Computed values

PBE0-D3(BJ)//ωB97X-D3(BJ) run on ZnH(g) + e⁻ → Zn(g) + H⁻(g) (remark: not checked against measurements) finished: thermochemical threshold energy at 0 K = 0.33 eV
B2GP-PLYP-D3(BJ)//ωB97X-D3(BJ) run on gas-phase ion-pair formation e⁻ + HfCl4(SMe2) → HfCl4⁻ + Me2S⁺ + e⁻ (remark: not checked against measurements) finished: thermochemical threshold energy at 0 K = 8.34 eV
harmonic transition-state theory on RPBE//rev-vdW-DF2 run on Al–Me-amd bond scission in Al(Me-amd)(CH₃)₂* to Al(CH₃)₂* + Me-amd* on the Al/Sc-terminated Al₃Sc(111) slab, Me-amd: N,N'-dimethylacetamidinate finished: log10 of the backward rate constant in s⁻¹ (300 °C, per site at unit coverages) = 6.1, log10 of the reaction probability per collision from the gas (300 °C) = -17.2
LDA run on polar Pca2₁ phase of Hf₀.₅Zr₀.₅O₂ with 12.5 cat.% Y and 12.5 cat.% Nb, stress-free, one quasi-random Hf12Zr12Y4Nb4O64 cell (remark: not checked against measurements) finished: lattice constant a = 5.208 Å, lattice constant b = 5.014 Å, lattice constant c = 5.035 Å
HISS run on N vacancy near the interface of SiO₂ on the polar faces of GaN, 5.9 Å into the GaN from interface 2, the N face, (000-1), of GaN against SiO2, at a site bonded to 4 Ga (remark: one site in one model; the same calculation in HSE06 missed its lab check) finished: transition level above valence band of GaN (+1/0) = 3.53 eV, transition level above valence band of GaN (0/-1) = 3.60 eV
RPBE run on InPd₃ (No. 221) (remark: not checked against measurements) finished: product ρλ of resistivity and mean free path (constant mean free path) = 10.4 ×10⁻¹⁶ Ω m²
HSE06//r²SCAN+rVV10 run on Br-substituted rutile TiO₂(110) (initially bare, 0.9 O/nm² replaced, 2 Br per O), reaction O(surface) + Br2(g) → 2 Br(surface) + 1/2 O2(g), 1.15 nm² cell (remark: not checked against measurements; a rebuilt layer, which a real surface needn't reach; sensitive to the slab's thickness) finished: mean reaction energy (from zero up to this coverage) = 0.55 eV
RPBE//rev-vdW-DF2 run on atomic C adsorbed on N/Ti-terminated TiN(100) (remark: the same calculation in rev-vdW-DF2 missed its lab check) finished: formation energy (against CH4(g) and H2(g)) = 3.57 eV